Ti2N (space group P42/mnm), interstitial I, most stable site, I next to 8 Ti and 3 N, host Ti/N displaced off the lattice sites | r²SCAN | vibrational energy ħω of I in the fixed host (lowest of three modes): 17 meV | vibrational energy ħω of I in the fixed host (middle of three modes): 25 meV | vibrational energy ħω of I in the fixed host (highest of three modes): 31 meV